First-principles data

Task: estimate the PBEsol result for ordered Ta0.25Nb0.75As0.25P0.75 in Cm (at 5 GPa).
Answer: DOS within ~0.2 eV of E_F 0.135 states/eV per atom

Q: What does PBEsol give for Cr5Se4 in I4/m?
A: The formation energy from the elements is -0.3 eV per atom.

Task: estimate the rev-vdW-DF2 result for PtSn2TaS8 in P2/m (biaxial ε_∥ = +0.5%, (001) plane).
Answer: volume per atom 21 Å^3/atom

Q: What does HSE06 give for GeSiO3 in P2/c?
A: The CBM effective mass is 1.41 mₑ.